Task: estimate the PET-OMAD-S (machine-learned potential) result for Zn₂Cd₂TeSe₃ in R3m, No. 160.
Answer: VRH shear modulus G 18.81 GPa, Young's modulus E in the Hill approximation 50.39 GPa, C11 81.09 GPa, C12 38.69 GPa, C13 35.14 GPa and C33 91.48 GPa

Q: What does DFT (PBE) give for TiHfSrBaO₆ in F4̄3m, No. 216?
A: The VRH shear modulus G is 99.91 GPa, the Young's modulus E in the Hill approximation is 249.0 GPa, the maximum phonon frequency at Γ (simulation cell) is 789.2 cm⁻¹, the Voigt-Reuss-Hill Poisson ratio ν_VRH is 0.246, the isotropic aggregate VP is 6.639 km s⁻¹ and the S-wave velocity of the polycrystalline material is 3.853 km s⁻¹.

Q: What does MACE-MPA-0 (machine-learned potential) give for In2Al3As2P3 in Cm?
A: The VRH shear modulus G is 34.35 GPa, the Young's modulus E in the Hill approximation is 89.79 GPa, the maximum phonon frequency at Γ (simulation cell) is 422.1 cm⁻¹, the ΔH_mix relative to In₂Al₃P₅ (Imm2) and In₂Al₃As₅ (Imm2) is -1.910 meV atom⁻¹, the Voigt-Reuss-Hill Poisson ratio ν_VRH is 0.307 and the theoretical Vickers hardness (Hv, empirical model) is 5.187 GPa.

Q: What does rev-vdW-DF2 give for Cd₂RbCsBr₆ in Fm3̄m, No. 225?
A: The VRH shear modulus G is 13.60 GPa, the Young's modulus E in the Hill approximation is 35.16 GPa, the maximum phonon frequency at Γ (simulation cell) is 182.0 cm⁻¹, the Voigt-Reuss-Hill Poisson ratio ν_VRH is 0.293, the isotropic aggregate VP is 3.209 km s⁻¹ and the S-wave velocity of the polycrystalline material is 1.738 km s⁻¹.

Task: estimate the MACE-MPA-0 (machine-learned potential) result for In₂Al₂PAs₂Sb in Pmm2, No. 25.
Answer: VRH shear modulus G 27.45 GPa, Young's modulus E in the Hill approximation 71.73 GPa, maximum phonon frequency at Γ (simulation cell) 356.4 cm⁻¹, ΔH_mix relative to In₄PAs₂Sb (Pmm2) and Al₄PAs₂Sb (Pmm2) 11.08 meV atom⁻¹, Voigt-Reuss-Hill Poisson ratio ν_VRH 0.307 and theoretical Vickers hardness (Hv, empirical model) 4.145 GPa

Task: estimate the DFT (PBEsol) result for AlIn₂NP₂ in P3m1, No. 156.
Answer: VRH shear modulus G 36.75 GPa, Young's modulus E in the Hill approximation 96.54 GPa, C11 139.7 GPa, C12 59.49 GPa, C13 53.18 GPa and C33 166.5 GPa

Q: What does Stillinger-Weber (force field) give for ZnHg₂Te₂S in Cm, No. 8?
A: The VRH shear modulus G is 18.32 GPa, the Young's modulus E in the Hill approximation is 49.38 GPa, the maximum phonon frequency at Γ (simulation cell) is 398.1 cm⁻¹, the ΔH_mix relative to Hg₂ZnTe₃ (Imm2) and Hg₂ZnS₃ (Imm2) is 14.91 meV atom⁻¹, the Voigt-Reuss-Hill Poisson ratio ν_VRH is 0.348 and the isotropic aggregate VP is 3.286 km s⁻¹.

Q: What does MACE-MPA-0+D3(BJ) (machine-learned potential) give for In₆Se₅S in Cm, No. 8?
A: The VRH shear modulus G is 14.72 GPa, the Young's modulus E in the Hill approximation is 37.30 GPa and the Voigt-Reuss-Hill Poisson ratio ν_VRH is 0.267.

Q: What does EAM (force field) give for Al₅Ag in P2/m, No. 10?
A: The VRH shear modulus G is 27.09 GPa and the Young's modulus E in the Hill approximation is 73.92 GPa.

Q: What does MACE-MPA-0 (machine-learned potential) give for CdBeO₂ in Pmn2₁, No. 31?
A: The VRH shear modulus G is 63.56 GPa and the Young's modulus E in the Hill approximation is 164.7 GPa.

Q: What does DFT (PBE) give for Ga7As2P2Sb3 in P1?
A: The VRH shear modulus G is 37.02 GPa, the Young's modulus E in the Hill approximation is 91.21 GPa, the maximum phonon frequency at Γ (simulation cell) is 333.1 cm⁻¹, the ΔH_mix relative to Ga₇As₄Sb₃ (R3) and Ga₇P₄Sb₃ (R3) is 1.637 meV atom⁻¹, the Voigt-Reuss-Hill Poisson ratio ν_VRH is 0.232 and the theoretical Vickers hardness (Hv, empirical model) is 5.590 GPa.

Q: What does r2SCAN+D3(BJ) give for InGaN2 in C2/m?
A: The VRH shear modulus G is 111.6 GPa, the Young's modulus E in the Hill approximation is 285.4 GPa, the C11 is 377.0 GPa, the C12 is 162.2 GPa, the C13 is 100.8 GPa and the C33 is 452.2 GPa.